When interstitial fluorine diffusion in Nb in #229 (exposed to F2 at 1 bar, extrapolated from infinite dilution, ignoring compound formation) is calculated with r²SCAN + harmonic transition-state theory (remark: not checked against measurements; beyond the dilute limit, so only a formal value), the log₁₀ of the permeability Φ (atoms m⁻¹ s⁻¹) at 100 °C is 41.5, the log₁₀ of the permeability Φ (atoms m⁻¹ s⁻¹) at 400 °C is 31.0 and the log₁₀ of the permeability Φ (atoms m⁻¹ s⁻¹) at 800 °C is 26.2.

We ran r²SCAN+rVV10 + harmonic transition-state theory on rescaled r²SCAN geometries and vibrations on interstitial nitrogen diffusion in Au in #225 (NH3/H2 atmosphere at 1 bar per gas, treated as a dilute solid solution with no compound precipitation) (remark: the same calculation in r2SCAN missed its lab check on diffusivities) and found that its log₁₀ of the permeability Φ (atoms m⁻¹ s⁻¹) at 100 °C is -45.0, its log₁₀ of the permeability Φ (atoms m⁻¹ s⁻¹) at 400 °C is -14.2 and its log₁₀ of the permeability Φ (atoms m⁻¹ s⁻¹) at 800 °C is 0.3.

When interstitial helium diffusion in IrSi in #62 (fast direction [010], He kicking out Si, p_He = 1 bar, dilute-solution limit without compound formation) is calculated with r²SCAN+rVV10 + harmonic transition-state theory on rescaled r²SCAN geometries and vibrations (remark: not checked against measurements; the barrier within one plane is at rougher settings; one hop wasn't confirmed by a DFT saddle, so a barrier may be higher), the log₁₀ of the permeability Φ (atoms m⁻¹ s⁻¹) at 100 °C is -45.7, the log₁₀ of the permeability Φ (atoms m⁻¹ s⁻¹) at 400 °C is -18.1 and the log₁₀ of the permeability Φ (atoms m⁻¹ s⁻¹) at 800 °C is -5.3.

We ran r²SCAN + harmonic transition-state theory on interstitial chlorine diffusion in TaSi2 in #180 (fast-diffusion direction, which lies in the (001) plane, HCl/H2 atmosphere at 1 bar per gas, dilute-limit model excluding compound formation) (remark: not checked against measurements; one saddle of the network is mostly a move of host atoms, with an assumed prefactor) and found that its log₁₀ of the permeability Φ (atoms m⁻¹ s⁻¹) at 100 °C is -97.1, its log₁₀ of the permeability Φ (atoms m⁻¹ s⁻¹) at 400 °C is -46.2 and its log₁₀ of the permeability Φ (atoms m⁻¹ s⁻¹) at 800 °C is -22.6.

When migration of the chlorine interstitial in cubic platinum dialuminide (PtAl2) in Fm-3m (ground state Cl on a Pt site with the Pt atom pushed out, 1 bar Cl2, dilute limit, no compound formation) is calculated with PBEsol + harmonic transition-state theory on rescaled r²SCAN geometries and vibrations (remark: not checked against measurements; the lowest interstitial has a host atom off its site, which may take a high barrier to reach; in the undisturbed crystal it would dissolve less, bind to vacancies much more strongly and perhaps move faster; an unconverged hop may be higher; reaching this path from the most stable site may cost more), the log₁₀ of the permeability Φ (atoms m⁻¹ s⁻¹) at 100 °C is -15.1, the log₁₀ of the permeability Φ (atoms m⁻¹ s⁻¹) at 400 °C is -0.2 and the log₁₀ of the permeability Φ (atoms m⁻¹ s⁻¹) at 800 °C is 6.8.

When F migration by the interstitial mechanism in Ti2AlC in P63/mmc (in the fastest direction, within the (001) plane, under 1 bar of F2, as if the solution stayed dilute and no compound formed) is calculated with RPBE + harmonic transition-state theory on rescaled r²SCAN geometries and vibrations (remark: not checked against measurements; one saddle of the network is mostly a move of host atoms, with an assumed prefactor; beyond the dilute limit, so only a formal value), the log₁₀ of the permeability Φ (atoms m⁻¹ s⁻¹) at 100 °C is 41.1, the log₁₀ of the permeability Φ (atoms m⁻¹ s⁻¹) at 400 °C is 30.9 and the log₁₀ of the permeability Φ (atoms m⁻¹ s⁻¹) at 800 °C is 26.3.

When interstitial fluorine diffusion in NbB2 in #191 (fast-diffusion direction, which lies in the (001) plane, HF/H2 atmosphere at 1 bar per gas, dilute-limit model excluding compound formation) is calculated with RPBE + harmonic transition-state theory on rescaled r²SCAN geometries and vibrations (remark: not checked against measurements; the real crystal is probably full of vacancies, unlike this ideal one), the log₁₀ of the permeability Φ (atoms m⁻¹ s⁻¹) at 100 °C is -75.4, the log₁₀ of the permeability Φ (atoms m⁻¹ s⁻¹) at 400 °C is -34.2 and the log₁₀ of the permeability Φ (atoms m⁻¹ s⁻¹) at 800 °C is -14.9.

We ran RPBE + harmonic transition-state theory on rescaled r²SCAN geometries and vibrations on Cl migration by the interstitial mechanism in NbAl3 in I4/mmm (in the fastest direction, within the (001) plane, under 1 bar each of HCl and H2, as if the solution stayed dilute and no compound formed) (remark: not checked against measurements) and found that its log₁₀ of the permeability Φ (atoms m⁻¹ s⁻¹) at 100 °C is -74.1, its log₁₀ of the permeability Φ (atoms m⁻¹ s⁻¹) at 400 °C is -33.3 and its log₁₀ of the permeability Φ (atoms m⁻¹ s⁻¹) at 800 °C is -14.3.